Computed values

Q: What does HSE06 on r2SCAN geometries give for an O atom (bonded to 1 In, 1 Ga and 2 Zn; 3.49 Å from the defect) at interstitial H (charge -1; as a hydroxyl; nearest metals Ga at 2.4 Å, In at 2.5 Å, In at 2.8 Å, In at 3.2 Å and Zn at 3.3 Å) in a-InGaZnO₄ obtained at a quenching rate of 3 K ps⁻¹ (remark: such values missed their lab check; a learned potential made the glass; it may ionize in a larger cell; metals trap two of the electrons, and in HSE06 such forms are almost never as stable as charge +1; includes a lasting rearrangement of the glass; the sign means little, as η is near 1)?
A: The ¹⁷O quadrupolar coupling constant C_Q is -3.11 MHz.